Computed values

tetragonal beryllium telluride (BeTe) (space group P42/mnm, No. 136); r2SCAN meta-GGA; median energy of the optical transitions: 5.632 eV
rhombohedral Al2CuNaO4 (space group R-3m, No. 166), 2/2 superlattice; DFT (PBEsol); median energy of the optical transitions: 9.288 eV
tetragonal lithium metaniobate (LiNbO3) (space group P4mm, No. 99); r2SCAN meta-GGA; median energy of the optical transitions: 6.922 eV
cubic double perovskite strontium aluminum niobate; DD-RSH-CAM; median energy of the optical transitions: 11.92 eV